According to HSE06, an As-vacancy complex (As_Si–V_Si) in diamond cubic elemental silicon (charge 0, spin 1/2, about Cs symmetry, nucleus: As with 3 Si at 2.40 to 2.41 Å, part of the defect, 3.75 Å from the atom with the most spin) (remark: the isotropic part lacks core polarization; in a test radical the isotropic part was over 25% off the all-electron value) has a principal HFCC A(⁷⁵As), smallest in magnitude of 49.9 MHz, a ⁷⁵As principal hyperfine coupling constant of intermediate magnitude of 51.1 MHz and an arsenic-75 hyperfine tensor eigenvalue with the largest absolute value of 54.8 MHz. According to HSE06, the As–vacancy complex (As_Si–V_Si) in 4H-carborundum (P6₃mc) (4H polytype, charge -1, spin 1, on the quasi-cubic site of Si and the quasi-cubic site of Si, about C1 symmetry, nucleus: As with 4 C at 1.82 to 1.95 Å, part of the defect, 4.88 Å from the atom with the most spin) (remark: the isotropic part lacks core polarization; in a test radical the isotropic part was over 25% off the all-electron value) has a principal HFCC A(⁷⁵As), smallest in magnitude of -0.47 MHz, a ⁷⁵As principal hyperfine coupling constant of intermediate magnitude of -1.26 MHz and an arsenic-75 hyperfine tensor eigenvalue with the largest absolute value of -1.45 MHz. At the HSE06 level, a vacancy on the Ga sublattice (V_Ga) in zinc-blende gallium monoarsenide (charge -2, spin 1/2, about C3v symmetry, nucleus: As with 3 Ga at 2.45 to 2.46 Å, with the most spin) (remark: sensitive to the k-mesh; the isotropic part lacks core polarization; in a test radical the isotropic part was over 25% off the all-electron value) shows a principal HFCC A(⁷⁵As), smallest in magnitude of 201 MHz, a ⁷⁵As principal hyperfine coupling constant of intermediate magnitude of 201 MHz and an arsenic-75 hyperfine tensor eigenvalue with the largest absolute value of 724 MHz. At the HSE06 level, the As–As complex (As_Si–As_Si) in low quartz (silicon(IV) oxide) (charge +1, spin 1/2, about C1 symmetry, nucleus: As with 4 O at 1.68 Å, part of the defect, 3.15 Å from the atom with the most spin) (remark: this charge is never the stable one; the isotropic part lacks core polarization; in a test radical the isotropic part was over 25% off the all-electron value) shows a principal HFCC A(⁷⁵As), smallest in magnitude of -5.01 MHz, a ⁷⁵As principal hyperfine coupling constant of intermediate magnitude of -15.7 MHz and an arsenic-75 hyperfine tensor eigenvalue with the largest absolute value of -20.4 MHz.